DFT results

MACE-MPA-0 (machine-learned potential) gives HfWO4 [#123] a volume of 10.8 Å³/atom.

DFT-LDA predicts that Ta3WC4 [C2/c] (+0.8% uniaxial strain along [100]) has a volume of 10.7 Å³/atom.